Calculated properties

Hf2Sc2N3 [C2/m], (001) facet / r²SCAN / work function: 3.06 eV
Al3Cr [Pm-3m], (110) facet / r²SCAN / work function: 4.41 eV
GaY2Te [R-3m], (10-14) facet / r²SCAN / work function: 3.72 eV
Al2La3O7 [I4/mmm], (102) facet / r²SCAN / work function: 2.49 eV
Y5Ge3 [P63/mcm], (10-12) surface / r²SCAN / work function: 3.40 eV
AlPtMn [P63/mmc], (0001) facet / r²SCAN / work function: 3.79 eV
Sc5SbTe4 [I4/m], (310) facet / r2SCAN+rVV10 / work function: 3.25 eV
Pd5Te6 [C2/m], (131) surface / r2SCAN+rVV10 / work function: 4.89 eV
BeMn2B2 [Cmmm], (061) facet / r²SCAN / work function: 4.53 eV
Ga2Pd2Ca3 [Pbcm], (210) facet / r²SCAN / work function: 3.00 eV
Sn2Te3 [Pnma], (101) surface / r²SCAN / work function: 4.81 eV
Sc2GaS [Cmcm], (111) surface / r2SCAN+rVV10 / work function: 3.70 eV
LiMg6 [P63/m], (21-31) surface / r²SCAN / work function: 3.79 eV
Fe2SmGe2 [I4/mmm], (001) facet / r²SCAN / work function: 2.41 eV
IrGeAs [P21/c], (010) facet / r²SCAN / work function: 5.01 eV
Pd4Rh2Nd2B [P4/mmm], (112) facet / r²SCAN / work function: 4.04 eV